Task: estimate the rev-vdW-DF2 result for P on the Ge site (site 4 of 8) in Sn₃Si₅Ge₈ (R3m) (12.5% P doping).
Answer: density of states within about 0.4 eV of the Fermi level 0.140 states/eV per atom

Q: What does DFT-r2SCAN give for Cr on the Nb site in Au₂Nb (P6/mmm) (on 1 of 9 sublattice sites)?
A: The density of states within about 0.4 eV of the Fermi level is 0.399 states/eV per atom, the spin polarisation near the Fermi level is 13.10 %, the net spin moment of the cell is 3.305 μB and the largest spin moment on one atom is 3.811 μB.